Task: estimate the hybrid DFT (HSE06) result for a hydrogen interstitial in 2H-MoS₂ (P6₃/mmc, hexagonal) (2H polytype, at the measured lattice, charge -1, Cs symmetry).
Answer: bond length r(H–S) in the defect centre 1.414 Å